Li6CuB4O10 [P1], neutral O vacancy (site 8 of 10), 42-atom cell
functional: DFT-r2SCAN
average outward movement of the atoms coordinating the defect site: -0.268 Å
largest displacement of a host atom: 0.442 Å

LaCrF₆ [Fm3̄m], Cr_{La}× defect, cell size N_atoms = 32
functional: DFT-HSE06
average outward movement of the atoms coordinating the defect site: -0.270 Å
largest displacement of a host atom: 0.270 Å

La₂CoCuO₆ [R3̄], La_{Co}× defect, cell size N_atoms = 40
functional: DFT-PBEsol
average outward movement of the atoms coordinating the defect site: 0.303 Å
largest displacement of a host atom: 0.345 Å

RbCrC₂O₆ [R3̄], V_{C}× defect, cell size N_atoms = 40
functional: DFT-r2SCAN
average outward movement of the atoms coordinating the defect site: 0.298 Å
largest displacement of a host atom: 0.355 Å